Simulation summary

- Hf(NEtMe)4 adsorbed on α-quartz SiO2(0001) with 9.7 geminal silanols per nm², coverage 0.70 per nm², reacted: HfC12H33N4 (with H from the surface, on O), 1 C-H bond opened and 1 N-H bond formed: HSE06-D3//r²SCAN+rVV10 (remark: the same calculation in r2SCAN+rVV10 missed its lab check; other products may be lower) reactive adsorption energy from the gas (negative if exothermic) -1.90 eV
- low-density amorphous structure of InGaZnO₄ at 5.53 grams per cubic centimetre, O atom (neighbours Ga at 1.81 Å (which has 4 O), Zn at 1.99 Å (4 O), In at 2.06 Å (4 O); 1.8 Å from the defect) at an O vacancy (charge +2; the missing O was bonded to 3 In and 1 Ga; nearest metals Ga at 2.1 Å, In at 2.4 Å, In at 2.4 Å, In at 2.6 Å and In at 3.1 Å): DFT (r2SCAN) (remark: not checked against measurements; a learned potential made the glass; without the cell's charged background, about 0.2 eV higher per unit of positive charge; with the core hole its sign may differ) initial-state O 1s binding-energy shift (relative to its element's mean in the defect-free film) 0.66 eV, initial-state O 1s binding-energy shift (relative to the same atom without the defect) 1.05 eV
- gaseous Ru(C2Me2)(CO)4, name: (2-butyne)tetracarbonylruthenium: PBE0-D3(BJ)//ωB97X-D3(BJ) (remark: not checked against measurements) vertical ionization energy 8.07 eV, adiabatic ionization energy 7.15 eV, adiabatic electron affinity (the anion is in loosely held pieces) 0.93 eV, anion vertical detachment energy (the anion is in loosely held pieces) 2.50 eV
- molybdenite (molybdenum disulfide) [P6₃/mmc, no. 194], Mg incorporated on the Mo sublattice (Mg_Mo): DD-RSH-CAM (remark: this charge state isn't settled) distance from the Mg atom to its nearest neighbour, S (charge -4) 2.46 Å, displacement of the Mg atom from the lattice site (charge -4) 0.00 Å
- copper (Cu) [Fm3̄m, no. 225], kink in a step parallel to the [011] direction on the (100) facet, non-reconstructed (11 2̄ 1) vicinal model, 7.6 Å between kinks, 9.3 Å terraces, Cu site with CN = 6 for r_cut = 3.03 Å: DFT-PBEsol outward displacement from the bulk site (normal to the vicinal surface) -0.15 Å, mean change in its bond lengths from the bulk -2.8 %, centre of its occupied d states (relative to the Fermi level) -2.33 eV
- aminated m-HfO₂(001) with 3.8 bridging NH₂/nm² and 3.8 bridging OH/nm², surface N atom (bonded to 2 H and 2 Hf; level with the surface's top heavy atom; one of 4 alike): r²SCAN ΔSCF on r²SCAN+rVV10 geometries (remark: its lab check passed, but had no case like this; the surface is metastable, as it has a lower form) core-level N 1s binding energy (from the vacuum level, calibrated to one measured line) 402.16 eV
- clean (0001) surface of ruthenium, C atom (in C9H9O3Ru; bonded to 2 H, C and Ru, and to Ru of the surface) of the adsorbed product of the step Ru(dmbd)(CO)3 → C9H9O3Ru* + H* (Ru(dmbd)(CO)3 dissociates at a C-H bond of one of the diene's methyls; dmbd = 2,3-dimethylbutadiene), coverage = 0.99/nm2: PBEsol ΔSCF on r²SCAN+rVV10 geometries (remark: its lab check passed, but had no case like this; the product may have lower forms) core-level C 1s binding energy (from the Fermi level, calibrated to one measured line) 284.17 eV
- product complex for the gas-phase ligand-exchange reaction ZrF₄ + Si₂H₆ → ZrHF₃ + SiH₃SiH₂F, singlet spin state: PW6B95-D3(BJ)//ωB97X-D3(BJ) (remark: not checked against measurements) enthalpy at 298 K relative to the separated reactants 59.4 kJ/mol